{"compound": "(110) cubic TiRuRhZn surface", "space_group": "No. 216", "system": "4.3 Å slab", "method": "r²SCAN", "DOS within ~0.2 eV of EF [states/eV per atom]": 0.876}
{"compound": "(010) orthorhombic FeNi₅ surface", "space_group": "No. 65", "system": "20.8 Å slab", "method": "DFT-LDA", "DOS within ~0.2 eV of EF [states/eV per atom]": 1.019, "spin polarization near the Fermi level [%]": -66.89, "maximum site-projected spin moment [μ_B]": 2.765}